Calculated properties

| formula | system | functional | remark | peak position of the electron-impact ionization cross section [eV] |
|---|---|---|---|---|
| gaseous PF4 | name: phosphorus tetrafluoride | binary-encounter-Bethe (BEB) theory on G0W0 levels//ωB97X-D3(BJ) | not checked against measurements | 115 |
| gaseous GaH2(NHtBu) | name: (tert-butylamido)dihydridogallium | binary-encounter-Bethe (BEB) theory on G0W0 levels//ωB97X-D3(BJ) | not checked against measurements | 74 |
| gaseous THF | name: tetrahydrofuran | binary-encounter-Bethe (BEB) theory on G0W0 levels//ωB97X-D3(BJ) | not checked against measurements | 78 |
| gaseous GaMe(iBu) | name: isobutyl(methyl)gallium | binary-encounter-Bethe (BEB) theory on G0W0 levels//ωB97X-D3(BJ) | not checked against measurements | 70 |
| gaseous SnCl2Br | name: bromodichlorotin | binary-encounter-Bethe (BEB) theory on G0W0 levels//ωB97X-D3(BJ) | not checked against measurements | 62 |
| gaseous GaMe2(AsH3) | name: (arsine)dimethylgallium | binary-encounter-Bethe (BEB) theory on G0W0 levels//ωB97X-D3(BJ) | not checked against measurements | 64 |
| gaseous Ga(iPr)2 | name: diisopropylgallium | binary-encounter-Bethe (BEB) theory on G0W0 levels//ωB97X-D3(BJ) | not checked against measurements | 70 |
| gaseous SnMe3(NH2) | name: amidotrimethyltin | binary-encounter-Bethe (BEB) theory on G0W0 levels//ωB97X-D3(BJ) | not checked against measurements | 68 |
| gaseous TeBr3 | name: tellurium tribromide | binary-encounter-Bethe (BEB) theory on G0W0 levels//ωB97X-D3(BJ) | not checked against measurements | 58 |
| gaseous GeF2Cl2 | name: dichlorodifluorogermane | binary-encounter-Bethe (BEB) theory on G0W0 levels//ωB97X-D3(BJ) | not checked against measurements | 85 |
| gaseous SiMe2(OH)2 | name: dihydroxydimethylsilane | binary-encounter-Bethe (BEB) theory on G0W0 levels//ωB97X-D3(BJ) | not checked against measurements | 79 |
| gaseous NH2OH | name: hydroxylamine | binary-encounter-Bethe (BEB) theory on G0W0 levels//ωB97X-D3(BJ) | not checked against measurements | 88 |